crystal & system & theory & remark & C_Q(¹⁷O) [MHz] \\
\hline
non-crystalline InGaZnO₄ formed by cooling at 3 kelvin per picosecond & O atom (bonded to 1 Ga and 3 Zn; 3.30 Å from the defect) at an O vacancy (charge 0; the missing O was bonded to 2 Ga and 1 Zn; nearest metals Ga at 1.4 Å, Zn at 1.4 Å, Ga at 2.1 Å, Zn at 3.5 Å and Zn at 3.6 Å) & HSE06 on r²SCAN geometries & such values missed their lab check; a learned potential made the glass & -2.71 \\